{"compound": "scheelite-type lead molybdate", "method": "r2SCAN meta-GGA", "Fröhlich polaron coupling constant αe of conduction-band electrons": 4.32, "large electron polaron binding energy [meV]": 167.5, "Fröhlich coupling constant for holes": 4.40, "Fröhlich polaron binding energy for holes [meV]": 171.9, "clamped-ion dielectric constant ε∞ for polaron modeling": 4.91, "ε_static (polaron model input)": 28.4}